{"compound": "Sn4GeSi7", "space_group": "Cm", "system": "-2% uniaxial strain along [010]", "method": "DFT-LDA", "density of states within about 0.4 eV of the Fermi energy [states/eV per atom]": 0.138, "E_strained − E_unstrained [meV per atom]": 2.737, "axial stress under uniaxial loading (tensile positive) [GPa]": -1.712}
{"compound": "trigonal TiZrHfN3", "space_group": "P3m1", "method": "r2SCAN meta-GGA", "density of states within about 0.4 eV of the Fermi energy [states/eV per atom]": 0.325}
{"compound": "rhombohedral Ga8P5Bi2Sb", "space_group": "R3m", "method": "PW91", "density of states within about 0.4 eV of the Fermi energy [states/eV per atom]": 0.117}
{"compound": "trigonal Mo3ReSSe7", "space_group": "P3m1", "method": "rev-vdW-DF2", "density of states within about 0.4 eV of the Fermi energy [states/eV per atom]": 0.264}
{"compound": "orthorhombic PbLi", "space_group": "Pmmn", "method": "DFT (PBE)", "density of states within about 0.4 eV of the Fermi energy [states/eV per atom]": 0.371}
{"compound": "orthorhombic WTa3Si8", "space_group": "Immm", "method": "DFT (PBE)", "density of states within about 0.4 eV of the Fermi energy [states/eV per atom]": 0.251}
{"compound": "monoclinic Al3B5As8", "space_group": "Pm", "system": "at 6 GPa", "method": "DFT-LDA", "density of states within about 0.4 eV of the Fermi energy [states/eV per atom]": 0.189}
{"compound": "trigonal Nb5TaN6", "space_group": "P3m1", "method": "r2SCAN meta-GGA", "density of states within about 0.4 eV of the Fermi energy [states/eV per atom]": 0.287}